DFT results

| Crystal | Symmetry | Functional | Remark | Energy of mixing from Ag2GaBSe4 and Ag2GaBTe4 in the I-4 structure [meV/atom] |
|---|---|---|---|---|
| GaAg<sub>2</sub>BTe<sub>3</sub>Se | #1 | optB88-vdW | doubtful: it includes the strain energy of another functional's geometry | 6.673 |